Calculations on Fe₃Si₄(010) surface (C2/m, monoclinic) (film 5.4 angstroms in thickness) with MS1 (remark: doubtful: it includes the strain energy of another functional's geometry) yield an E_surf of 1.90 J m-2.
Calculations on La₂Pt₆Zn(0001) surface (P-3m1, trigonal) (film 18.2 angstroms in thickness) with r²SCAN yield an E_surf of 0.87 J m-2.
With r²SCAN, we obtain for Pt₃Ag(11-20) surface (R-3m, rhombohedral) (film 5.5 angstroms in thickness) an E_surf of 1.94 J m-2.
With r²SCAN, we obtain for the (0001) surface of C40 CrSi2 (P6222) (8.4 Å film) an E_surf of 2.00 J m-2.
Calculations on In₂HfCl₂Br₄(110) surface (C2/m, monoclinic) (film 11.7 angstroms in thickness) with MACE-MPA-0 (machine-learned potential) yield an E_surf of 0.00 J m-2.
Calculations on Zn₂CdS₃(110) surface (Cmc2₁, orthorhombic) (film 11.7 angstroms in thickness) with r²SCAN yield an E_surf of 0.47 J m-2.
With MS-B86bl, we obtain for Sr₂PtAl(11-20) surface (R3m, rhombohedral) (film 6.5 angstroms in thickness) (remark: doubtful: it includes the strain energy of another functional's geometry) an E_surf of 0.67 J m-2.
Calculations on CsK₂AsO₄(100) surface (I-42m, tetragonal) (film 12.7 angstroms in thickness) with r2SCAN+D3(BJ) yield an E_surf of 0.48 J m-2.
Calculations on ordered In₀.₈Ga₀.₂As(100) surface (I-4m2, tetragonal) (film 8.5 angstroms in thickness) with r2SCAN+D3(BJ)-ATM (remark: doubtful: it includes the strain energy of another functional's geometry) yield an E_surf of 0.68 J m-2.
Calculations on TaNb₂W₂Mo(100) surface (Cmmm, orthorhombic) (film 9.6 angstroms in thickness) with PET-OMat-S (machine-learned potential) yield an E_surf of 3.06 J m-2.
Calculations on BaPdSi₃(100) surface (I4mm, tetragonal) (film 8.7 angstroms in thickness) with MACE-MPA-0 (machine-learned potential) yield an E_surf of 0.71 J m-2.
Calculations on MnGaSi(101) surface (I4/mmm, tetragonal) (film 8.7 angstroms in thickness) with r²SCAN (remark: doubtful) yield an E_surf of 1.36 J m-2.
Calculations on ordered Rb₀.₄Na₀.₆Br(010) surface (C2/m, monoclinic) (film 4.5 angstroms in thickness) with r²SCAN yield an E_surf of 0.18 J m-2.
With HSE06, we obtain for gamma-MnO₂(001) surface (C2/m, monoclinic) (film 19.6 angstroms in thickness) (remark: not the ground state) an E_surf of 0.88 J m-2.
Calculations on the (001) surface of PdAuBi4 (P21/c) (10.2 Å film) with MACE-MPA-0 (machine-learned potential) yield an E_surf of 0.25 J m-2.
With SCAN+rVV10, we obtain for CsLiCdO₂(010) surface (P-1, triclinic) (film 22.5 angstroms in thickness) (remark: doubtful: it includes the strain energy of another functional's geometry) an E_surf of 0.69 J m-2.
With PET-OMat-S (machine-learned potential), we obtain for the (100) surface of Rb2HgGeSe4 (I-4) (7.7 Å film) an E_surf of 0.12 J m-2.
Calculations on Cs₂SnHgBr₆(11-20) surface (R-3, rhombohedral) (film 12.0 angstroms in thickness) with mBEEF (remark: doubtful: it includes the strain energy of another functional's geometry) yield an E_surf of 0.08 J m-2.
Calculations on Hg₂Zn₂STe₃(010) surface (Cm, monoclinic) (film 10.8 angstroms in thickness) with HSE06 yield an E_surf of 0.14 J m-2.
Calculations on CuGeAsS(11-20) surface (R3m, rhombohedral) (film 7.6 angstroms in thickness) with r2SCAN+SOC (remark: doubtful: it includes the strain energy of another functional's geometry) yield an E_surf of 0.61 J m-2.
With HISS, we obtain for ZrTiAs₂Te₂(100) surface (Imm2, orthorhombic) (film 7.2 angstroms in thickness) (remark: doubtful: it includes the strain energy of another functional's geometry) an E_surf of 1.12 J m-2.
Calculations on HfTi₂SiC₄(11-20) surface (P3m1, trigonal) (film 8.4 angstroms in thickness) with r²SCAN yield an E_surf of 1.92 J m-2.
With PET-OMat-S (machine-learned potential), we obtain for NbCuSe₂(11-20) surface (P6₃mc, hexagonal) (film 5.3 angstroms in thickness) an E_surf of 0.64 J m-2.
With PBEsol, we obtain for the (101) surface of YB2C2 (I4/mcm) (8.5 Å film) an E_surf of 1.85 J m-2.